Task: estimate the RPBE//r²SCAN+rVV10 result for the reaction O-H* + Si2H6 → O-SiH2(SiH3)* + H2 (first ligand exchange) on low-cristobalite SiO2(101) carrying 4.9 single (Q³) SiOH groups per 100 Å² (in-plane supercell area of 1.63 nm²) (remark: r2SCAN+rVV10 missed its lab check on barriers).
Answer: Ea (from the adsorbed state) 1.63 eV, ΔETS (vs. separated reactants) 1.89 eV, activation barrier for the reverse reaction, starting from the adsorbed products 2.23 eV and overall energy barrier including desorption (largest rise from any state to a subsequent one) 1.89 eV

Task: estimate the HSE06-D3(BJ)//r²SCAN+rVV10 with a ωB97M-V cluster correction result for the etch step (*Si)2GeCl2 + Cl2(g) → (*Si)GeCl3 + *SiCl (Cl2 breaking the Ge-Si back bond; once the site has reacted with 1 Cl2; Ge in place of the reacting Si atom) on dimer-reconstructed Si(100)-(2×1) surface with each dimer atom capped by one Cl (surface area of 1.18 nm² per cell) (remark: r2SCAN+rVV10 missed its lab check on barriers; a lower path may exist; includes the strain of a crowded layer).
Answer: intrinsic activation energy (relative to the adsorbed reactant) 0.92 eV, ΔETS (relative to the separated reactants) 0.75 eV, reverse activation barrier, Ea,rev 3.12 eV and overall activation energy, taken as the largest climb from any state to a later one 0.92 eV

Q: What does RPBE//r²SCAN+rVV10 give for the etch step (*Ge)(*GeH)(*Si)Si(OH) + HF(g) + H2O(g) → (*Ge)(*GeH)SiF(OH) + *SiH + H2O(g) (HF breaking the Si-Si back bond, with H2O as the proton's relay) on Si0.5Ge0.5(100) with coadsorbed OH (on every dimer Si) and H (on every dimer Ge) in an alternating-side pattern along the row (Si site, nearest neighbors before the step: O 1.66 Å, Si 2.36 Å, Ge 2.40 Å, Ge 2.47 Å, bond broken: 2.36 Å, cell area: 1.22 nm²) (remark: r2SCAN+rVV10 missed its lab check on barriers; one random arrangement of the alloy; other bonds change too)?
A: The energy barrier from the adsorbed reactants to the transition state is 1.81 eV, the ΔETS vs. isolated reactants is 1.20 eV and the Ea,rev (from adsorbed products) is 1.68 eV.